HSE06 hybrid DFT predicts that CuSn2 (Fm-3m, cubic) has a formation energy of 0.1 eV per atom.
r2SCAN meta-GGA predicts that SrCuN (P42/mmc, tetragonal) (remark: doubtful) has a formation energy of -0.5 eV per atom.